Computed values

| crystal | system | functional | remark | result |
|---|---|---|---|---|
| amorphous HfO<sub>2</sub> with 6.7×10¹⁴ OH/cm² | tetrakis(dimethylamido)hafnium adsorbed on a full inhibitor layer of methoxytrimethylsilane (bound by SiMe3(OMe) + H* → SiC3H9* + CH4O; 2.5 per nm²), 1.19 nm² cell | transition-state theory on HSE06-D3(BJ)//r²SCAN+rVV10 | not checked against measurements; one patch of a glass that a learned potential made; with estimated vibrations | Arrhenius desorption activation energy of the intact molecule at 250 °C 0.91 eV; decadic logarithm of the molecular desorption rate constant in s⁻¹ at 150 °C 8.3; decadic logarithm of the molecular desorption rate constant in s⁻¹ at 250 °C 10.4; decadic logarithm of the molecular desorption rate constant in s⁻¹ at 350 °C 11.8 |
| methylated a-SiO<sub>2</sub> slab modeling SiOCH, bearing 2.8 Si-CH<sub>3</sub> groups and 1.4 OH groups per nm² | bis(ethylcyclopentadienyl)ruthenium adsorbed on a full inhibitor layer of HCOOH (bound by HCOOH + OH* → CHO2* + H2O; 1.4 per nm²), less one molecule per cell,, 1.45 nm² cell | transition-state theory on optB88-vdW//r²SCAN+rVV10 | not checked against measurements; one patch of a glass that a learned potential made; the slab may have a lower form; with estimated vibrations | Arrhenius desorption activation energy of the intact molecule at 250 °C 0.76 eV; decadic logarithm of the molecular desorption rate constant in s⁻¹ at 150 °C 9.1; decadic logarithm of the molecular desorption rate constant in s⁻¹ at 250 °C 10.9; decadic logarithm of the molecular desorption rate constant in s⁻¹ at 350 °C 12.0 |
| clean Ru(0001) | RuO4 adsorbed on a full inhibitor layer of trimethylamine (bound by NMe3 → C3H8N* + ½ H2; 3.2 per nm²), less one molecule per cell,, 1.57 nm² cell | transition-state theory on rev-vdW-DF2//r²SCAN+rVV10 | not checked against measurements; with estimated vibrations | Arrhenius desorption activation energy of the intact molecule at 250 °C 4.12 eV; decadic logarithm of the molecular desorption rate constant in s⁻¹ at 150 °C -31.4; decadic logarithm of the molecular desorption rate constant in s⁻¹ at 250 °C -22.0; decadic logarithm of the molecular desorption rate constant in s⁻¹ at 350 °C -15.6 |
| clean W(110) | trimethylaluminium adsorbed on a full inhibitor layer of (dimethylamino)trimethylsilane (bound by SiMe3(NMe2) → SiC5H14N* + ½ H2; 2.0 per nm²), 1.48 nm² cell | transition-state theory on r²SCAN+rVV10 | not checked against measurements; with estimated vibrations | Arrhenius desorption activation energy of the intact molecule at 250 °C 0.41 eV; log10 A (s⁻¹), molecular desorption, 250 °C 15.9; decadic logarithm of the molecular desorption rate constant in s⁻¹ at 150 °C 10.9; decadic logarithm of the molecular desorption rate constant in s⁻¹ at 250 °C 11.9; decadic logarithm of the molecular desorption rate constant in s⁻¹ at 350 °C 12.5 |